Simulation summary

Compound	Space group	Functional	Result
cubic NaLi$_{3}$PdH$_{4}$	P-43m, #215	r²SCAN	computed energy band gap 1.91 eV
NaAsP2Se3S3	R3	r²SCAN	magnetic moment per atom 0.00 μ_B/atom
orthorhombic ordered MnSe$_{0.5}$S$_{0.5}$	Pmmn, #59	r²SCAN	maximum on-site magnetic moment 4.25 μB; magnetic polarization J 0.00 T; lowest energy among non-FM spin configurations, referenced to FM -199 meV per magnetic atom
trigonal LaTiTaO$_{6}$	P312, #149	r2SCAN, of the electrons alone, at long wavelengths	optical refractive index 2.132; double refraction 0.209
orthorhombic CsZnAlS$_{3}$	Amm2, #38	GGA-PBEsol	magnetic moment per atom 0.00 μ_B/atom
rhombohedral Zr$_{2}$CO	R-3m, #166	GGA-PBEsol	Allen–Dynes logarithmic average frequency 30.5 meV; defect-free London length λ$_{L}$ 39 nm; ξ$_{0}$ (clean limit) 540 nm; superconducting gap anisotropy on the Fermi surface 52 %; electron–phonon coupling constant times mean square phonon energy 686 meV²
fcc ScH$_{2}$	-	r²SCAN	r2SCAN plasma frequency 4.84 eV; ρ(300 K) for 8 nm × 8 nm wire from r2SCAN 24.0 uOhm cm; phonon-limited resistivity at 77 K from the Ziman formula (r2SCAN) 1.08 uOhm cm; r2SCAN phonon-limited TCR at 300 K 0.44 % per K; τ$_{Drude}$ (300 K, r2SCAN) 14.2 fs; r2SCAN electrical resistivity anisotropy ratio (max/min) 1
trigonal Pd$_{2}$AgH$_{2}$	P-3m1, #164	PBEsol with the coupling to phonons	γ 3.77 mJ/(mol K²)